SiTaZr (Fmmm) by HSE → density of states within about 0.2 eV of the Fermi level 0.473 states/eV per atom
Ga$_2$O$_3$S$_3$Si$_2$ (P1), cell parameters taken from Al$_2$Si$_2$S$_3$O$_3$ by DD-r²SCANH → calculated smallest direct gap 3.642 eV
CdK$_2$NiS$_4$Sr (Cm) by HSE (remark: doubtful) → calculated band gap 1.56 eV
AlAs$_2$B$_3$N$_2$ (Cm) by DFT-LDA → volume 10.6 Å³/atom
KMg$_4$Sb$_3$ (P4/mmm) by GGA-PBEsol → energy of formation -0.45 eV/atom
stannite Cu2HgGeS4 (I-42m), +2.25% shear strain between [001] and [110] by HSE12s+SOC → calculated smallest direct gap 1.438 eV, energy relative to the unstrained cell 1.286 meV/atom, shear stress 0.906 GPa; vs expt.: unstrained Cu2HgGeS4 (high-temperature orthorhombic, Pmn21): band gap 1.6 eV
Sr2Ga2Si2PN5 (P1) by r²SCAN → lowest optical phonon at the zone centre (negative if imaginary) 96.84 cm⁻¹, mean electronic relative permittivity 5.715, long-wavelength refractive index (mean over directions) 2.391
hexagonal Sb$_2$Te (P-3m1), under uniaxial strain of +1.6% in the [1-100] direction by r²SCAN+D3(BJ) → volume 31.8 Å³/atom
F$_6$HfNb (Fm-3m) by TPSS (remark: doubtful: a missing or small moment may come from starting with too little spin, or none) → density of states within about 0.2 eV of the Fermi level 1.314 states/eV per atom
Ge$_5$Pb$_3$ (Amm2), (010) biaxial strain, ε$_∥$ = +2.25%, ε$_⊥$ = 0 by GGA-PBEsol → lowest optical phonon at the zone centre (negative if imaginary) 23.89 cm⁻¹
Na3In3SeS5 (P31m) by r²SCAN → energy of formation -1.08 eV/atom
Cd$_4$Se$_7$Zn$_3$ (R3m) by r²SCAN → hole mass (harmonic mean over directions) 0.312 m_e